Task: estimate the r²SCAN result for hafnium(101̄0) (P6₃/mmc) (Hf termination above 2 Hf).
Answer: Hf surface-atom displacement along the outward normal, referenced to the slab center -0.07 angstrom

Task: estimate the HSE06 result for a C–Te defect pair (Cᵢ–Te_{Si}) in silicon-I (remark: shallow levels aren't counted).
Answer: maximum stable charge 2 e

Q: What does DD-RSH-CAM give for a substitutional F impurity at the O site (F_{O}) in strontium selenite (P2₁/c) (on the 4e position, fractional coordinates 0.1, 0.66, 0.6) (remark: further charges may be stable)?
A: The (+/0) level relative to the valence band maximum is 3.24 eV, the (+/0) level's depth below the conduction band minimum is 4.38 eV, the (0/−) level relative to the valence band maximum is 4.20 eV and the (0/−) level's depth below the conduction band minimum is 3.42 eV.

Task: estimate the r²SCAN result for the (0001) surface of TaMnSi (P-62m) (ending in Ta3Si over Mn3Si2 and, on the other side, ending in Mn3Si2 over Ta3Si).
Answer: avg. surface energy γ_s 2.76 J/m^2 and mean tensile surface stress averaged over in-plane directions 2.4 N/m

Q: What does r2SCAN on a learned potential's paths give for La diffusion via vacancies in La₂MoO₆ (P2₁/c) (ion charge: 3, path: the easiest that leads in all three directions)?
A: The 3D migration barrier is 1.70 eV.

Q: What does HSE06 give for the (110) surface of BaLa2Cr2TiO9 (Cmmm) (ending in CrO2 over La, from the bulk band edges)?
A: The electron affinity χ is 2.30 eV.

Q: What does r²SCAN give for beta-gallia(100) (O termination above GaO)?
A: The half the trace of the surface stress tensor (tensile positive) is 2.8 N/m.

Q: What does r²SCAN give for La₅Ru₂Sn(110) (I4/mcm) (half a plane of La₄Ru₂ termination above Ru)?
A: The specific surface energy is 0.88 J/m^2.